Formula; System; Method; Remark; Result
hydroxylated monoclinic HfO2(001), with 7.6 bridging OH per nm²; "O atom (bonded to H and O; accepting an H bond from O, donating an H bond to O) of intact adsorbed H2O2, coverage 0.95 per nm²"; r²SCAN on r²SCAN+rVV10 geometries; -; O Bader charge (ground state) -0.62 e
monoclinic ZrO2; substitutional Cu on the Zr site, charge -1, atom: O with 3 Zr at 2.04 to 2.18 Å, 3.1 Å from the defect; r²SCAN; the ground state's spin is unsure; "net Bader charge on O in the ground state -1.31 e; change in O Bader charge relative to the perfect crystal 0.05 e"